Computed values

intermetallic BaMg6Zn4 (No. 187)
functional: r2SCAN
magnetic moment: 0.00 μB per atom

thulium nickel carbide (TmNiC2) (No. 38), (111) face
functional: RPA, on RPBE's structures
CO adsorption energy (RPA): -1.35 eV

ZrO2 (Pca21), Ta on Zr's site
functional: the study of a defect in HSE06 (with r2SCAN's lattice and size correction)
HSE06 donor charge transition level below the conduction band minimum: 0.87 eV
defect acceptor charge transition level (CTL) relative to EV from the HSE06 hybrid functional: 4.97 eV
distance of the deepest charge transition level from the closer band edge, calculated with HSE06: 0.87 eV

orthorhombic germanium monosulfide, N_S
functional: the study of a defect (r2SCAN+rVV10, along one configuration coordinate)
full width at half-maximum (FWHM) of the defect-related PL band at 300 K: 0.26 eV
Huang-Rhys factor of the defect: 5.7